Simulation summary

Se2S (C2) by r2SCAN+D3(BJ) (remark: doubtful: it relaxed to a cell whose proportions differ from the given one's by over 8%) -> mean atomic volume 26 Å³/atom